| formula | symmetry | case | method | (001) out-of-plane strain [%] |
|---|---|---|---|---|
| Cu2Co2PtNi intermetallic | P4/mmm, #123 | (001) in-plane biaxial strain of +0.5% | r2SCAN | -0.694 |
| VAu4 intermetallic | I4/mmm, #139 | (001) in-plane biaxial strain of +1.5% | r2SCAN | -2.284 |
| chalcopyrite AlGaN2 | - | (001) in-plane biaxial strain of -2.25% | r2SCAN | 2.288 |
| CdSiN2 | I-42d, #122 | (001) in-plane biaxial strain of -0.75% | r2SCAN | 1.026 |
| BaMgZrSe4 | P4/nbm | +2.4% biaxial strain in the (001) plane | r2SCAN | -0.742 |
| Zn3SSe2 | I-4m2, #119 | (001) in-plane biaxial strain of +0.8% | r2SCAN | -0.965 |
| Ta8Al intermetallic | I4/mmm, #139 | (001) in-plane biaxial strain of -1% | r2SCAN | 1.320 |
| gallium aluminum phosphide GaAl4P5 | I-4, #82 | (001) in-plane biaxial strain of +1.6% | r2SCAN | -1.549 |